Computed values

Ca3PSb (Pmm2), -1.5% biaxial strain in the (010) plane / PBEsol / strain energy per atom 2.543 meV atom⁻¹ / average in-plane stress (tensile positive) -0.775 GPa
monoclinic gallium(III) oxide, +2% uniaxial strain along [010] / PET-OMAD-S (machine-learned potential) / strain energy per atom 3.257 meV atom⁻¹ / σ_uniaxial (tensile > 0) 4.840 GPa
AgBiI4 (Imma), +3% shear strain between [100] and [001] / PBE / strain energy per atom 0.459 meV atom⁻¹ / shear stress σ_s 0.115 GPa
purple plague (AuAl2) (Fm-3m), +1% uniaxial strain along [111] / EAM (force field) / strain energy per atom -0.754 meV atom⁻¹ / σ_uniaxial (tensile > 0) -1.181 GPa
TiWO5 (Amm2), +2.4% biaxial strain in the (010) plane, other dimensions held / PBE / strain energy per atom 21.25 meV atom⁻¹ / average in-plane stress (tensile positive) 10.45 GPa
SnGeSeTe (Pmn2_1), -3% biaxial strain in the (010) plane / rev-vdW-DF2 / strain energy per atom 14.13 meV atom⁻¹ / average in-plane stress (tensile positive) -2.793 GPa
SnSiGe2 (P3m1), -1.5% uniaxial strain along [1-100] / PBE / strain energy per atom 1.747 meV atom⁻¹ / σ_uniaxial (tensile > 0) -1.365 GPa
PtSn4 (Ccce), -3% uniaxial strain along [001] / PBEsol (remark: doubtful: the k-mesh, or the interpolation on it, may be too coarse) / strain energy per atom 6.379 meV atom⁻¹ / σ_uniaxial (tensile > 0) -2.901 GPa
Ba2TiSnO6 (P4/mmm), +2% biaxial strain in the (110) plane, other dimensions held / rigid-ion Morse (force field) / strain energy per atom 11.13 meV atom⁻¹ / average in-plane stress (tensile positive) 6.291 GPa
CuPt-type InAlP2, -4.5% biaxial strain in the (0001) plane / LDA / strain energy per atom 49.82 meV atom⁻¹ / average in-plane stress (tensile positive) -8.238 GPa
In3AlN4 (Pm), +1.5% biaxial strain in the (100) plane, other dimensions held / PET-OMat-S (machine-learned potential) / strain energy per atom 6.285 meV atom⁻¹ / average in-plane stress (tensile positive) 4.471 GPa
SrTiNi2Zn (Amm2), +2% biaxial strain in the (001) plane / PET-OMat-S (machine-learned potential) / strain energy per atom 3.319 meV atom⁻¹ / average in-plane stress (tensile positive) 1.294 GPa
InGaPAs (P3m1), +2.25% uniaxial strain along [0001] / PET-OMAD-S (machine-learned potential) / strain energy per atom 4.810 meV atom⁻¹ / σ_uniaxial (tensile > 0) 2.785 GPa
AlN (aluminum nitride), +2.4% biaxial strain in the (0001) plane / MEAM (force field) / strain energy per atom 11.70 meV atom⁻¹ / average in-plane stress (tensile positive) 6.755 GPa
Pb2SSe (P4/mmm), +2% uniaxial strain along [001] / BLYP / strain energy per atom 3.243 meV atom⁻¹ / σ_uniaxial (tensile > 0) 1.669 GPa
CdHgSTe (P3m1), +2% biaxial strain in the (0001) plane, other dimensions held / PBEsol / strain energy per atom 6.873 meV atom⁻¹ / average in-plane stress (tensile positive) 1.901 GPa